Simulation summary

Crystal & Space group & Method & Shear modulus of elasticity [GPa] & Modulus of elasticity in tension [GPa] \\
\hline
K1 Nb8 O14 & P$\bar{3}$m1 & r2SCAN & 107 & 275 \\
AlCrVO7 & P-1 & r2SCAN & 38 & 102 \\